Calculated properties

We ran GGA-PBE on MgCdZn4O6 in P2/m (-1.6% biaxial strain in the (001) plane) and found that its mean electron mass is 0.19 electron masses.

We ran r²SCAN on MgCdZn2O4 in #25 (-3% (100) biaxial strain, out-of-plane dimension fixed) and found that its mean electron mass is 0.23 electron masses.

When GaAl2BN4 in #25 is calculated with r²SCAN, the mean electron mass is 0.40 electron masses.

We ran RPBE on K2ClBr in #123 (under an applied pressure of 1.5 GPa) and found that its mean electron mass is 0.45 electron masses.